gas-phase ligand exchange Ir(cod)Cp + AlH3 → IrH(cod) + AlH2Cp, cod: 1,5-cyclooctadiene / ωB97X-D3(BJ) / S(TS) − ΣS(isolated starting reactants) at 298 K and 1 bar for step 1 of 2 on the singlet path: -164.9 J/(mol K) / ZPE correction to the TS enthalpy relative to the isolated reactants (singlet surface, step 1 of 2): 6.4 kJ/mol
gas-phase protolysis Pt(CH3)3Cp + HI → Pt(CH3)2CpI + CH4 / ωB97X-D3(BJ) / S(TS) − ΣS(isolated starting reactants) at 298 K and 1 bar for step 1 of 2 on the singlet path: -166.4 J/(mol K) / ZPE correction to the TS enthalpy relative to the isolated reactants (singlet surface, step 1 of 2): 5.0 kJ/mol
Pt(CH3)2(cod)(g) + SiH(CH3)3(g) → PtH(CH3)(cod)(g) + Si(CH3)4(g), cod: 1,5-cyclooctadiene / ωB97X-D3(BJ) / S(TS) − ΣS(isolated starting reactants) at 298 K and 1 bar for step 2 of 2 on the singlet path: -194.0 J/(mol K) / ZPE correction to the TS enthalpy relative to the isolated reactants (singlet surface, step 2 of 2): 7.7 kJ/mol
vapor-phase ligand metathesis of TiF4 with Ga(CH3)3 giving Ti(CH3)F3 and Ga(CH3)2F / ωB97X-D3(BJ) / S(TS) − ΣS(isolated starting reactants) at 298 K and 1 bar for step 1 of 2 on the singlet path: -177.4 J/(mol K) / ZPE correction to the TS enthalpy relative to the isolated reactants (singlet surface, step 1 of 2): 7.6 kJ/mol
vapor-phase ligand metathesis of RhCl(CO)2 with GeH4 giving RhH(CO)2 and GeH3Cl / ωB97X-D3(BJ) / S(TS) − ΣS(isolated starting reactants) at 298 K and 1 bar for step 2 of 2 on the singlet path: -146.4 J/(mol K) / ZPE correction to the TS enthalpy relative to the isolated reactants (singlet surface, step 2 of 2): 3.2 kJ/mol
gas-phase ligand exchange MoO2(acac)2 + SiH3N(CH3)2 → MoO2(N(CH3)2)(acac) + SiH3OC(CH3)(CHC(CH3)(O)), acac: acetylacetonate / ωB97X-D3(BJ) / S(TS) − ΣS(isolated starting reactants) at 298 K and 1 bar for step 1 of 2 on the singlet path: -224.3 J/(mol K) / ZPE correction to the TS enthalpy relative to the isolated reactants (singlet surface, step 1 of 2): 11.4 kJ/mol
the gas-phase silylation Pt(CH3)3Cp + SiH4 → Pt(SiH3)(CH3)2Cp + CH4 / ωB97X-D3(BJ) / S(TS) − ΣS(isolated starting reactants) at 298 K and 1 bar for step 1 of 2 on the singlet path: -171.6 J/(mol K) / ZPE correction to the TS enthalpy relative to the isolated reactants (singlet surface, step 1 of 2): 9.2 kJ/mol
vapor-phase ligand metathesis of ScCl3 with SiF4 giving ScCl2F and SiClF3 / ωB97X-D3(BJ) / ΔS‡ for the singlet path at 298 K and a pressure of 1 bar, referenced to separated reactants: -158.5 J/(mol K) / zero-point term in the enthalpy of activation for the singlet pathway, referenced to separated reactants: 2.4 kJ/mol
vapor-phase ligand metathesis of RhCl3 with BBr3 giving RhBrCl2 and BBr2Cl / ωB97X-D3(BJ) (remark: a ground state's spin is unsure) / S(TS) − ΣS(isolated starting reactants) at 298 K and 1 bar for step 2 of 2 on the singlet path: -188.7 J/(mol K) / ZPE correction to the TS enthalpy relative to the isolated reactants (singlet surface, step 2 of 2): 3.0 kJ/mol
gas-phase ligand exchange PtH(MeCp)(CH3)2 + AlH3 → PtH2(MeCp)(CH3) + AlH2(CH3) / ωB97X-D3(BJ) / S(TS) − ΣS(isolated starting reactants) at 298 K and 1 bar for step 1 of 2 on the singlet path: -162.8 J/(mol K) / ZPE correction to the TS enthalpy relative to the isolated reactants (singlet surface, step 1 of 2): 7.8 kJ/mol
vapor-phase ligand metathesis of ScBr3 with SiH2Cl2 giving ScHBr2 and SiHBrCl2 / ωB97X-D3(BJ) / S(TS) − ΣS(isolated starting reactants) at 298 K and 1 bar for step 1 of 2 on the singlet path: -177.3 J/(mol K) / ZPE correction to the TS enthalpy relative to the isolated reactants (singlet surface, step 1 of 2): 3.9 kJ/mol
the gas-phase ligand exchange TaCp(CO)4 + AlCl3 → TaCl(CO)4 + AlCpCl2 / ωB97X-D3(BJ) / S(TS) − ΣS(isolated starting reactants) at 298 K and 1 bar for step 1 of 2 on the singlet path: -194.0 J/(mol K) / ZPE correction to the TS enthalpy relative to the isolated reactants (singlet surface, step 1 of 2): 0.5 kJ/mol
vapor-phase ligand metathesis of ReF6 with BH3 giving ReHF5 and BH2F / ωB97X-D3(BJ) / transition-state entropy at 298 K and 1 bar (relative to the separated reactants, doublet path, step 2 of 2): -132.2 J/(mol K) / zero-point contribution to the transition-state enthalpy (relative to the separated reactants, doublet path, step 2 of 2): 15.3 kJ/mol
vapor-phase ligand metathesis of Pt(CH2CHCH2)2 with GeH4 giving PtH(CH2CHCH2) and GeH3CH2CHCH2 / ωB97X-D3(BJ) / S(TS) − ΣS(isolated starting reactants) at 298 K and 1 bar for step 2 of 2 on the singlet path: -147.7 J/(mol K) / ZPE correction to the TS enthalpy relative to the isolated reactants (singlet surface, step 2 of 2): 8.0 kJ/mol